First-principles data

Bi3SbSe6 in P21/m, electrons by HSE06 with spin–orbit coupling → highest power factor over relaxation time (300 K) 6.1 ×10¹⁰ W/(m K² s), highest power factor over relaxation time (600 K) 11 ×10¹⁰ W/(m K² s), highest power factor over relaxation time (900 K) 14 ×10¹⁰ W/(m K² s)
PtSbSi in Pbca, orthorhombic, CB electrons by HSE06 with spin–orbit coupling → highest power factor over relaxation time (300 K) 8.8 ×10¹⁰ W/(m K² s), highest power factor over relaxation time (600 K) 25 ×10¹⁰ W/(m K² s), highest power factor over relaxation time (900 K) 44 ×10¹⁰ W/(m K² s)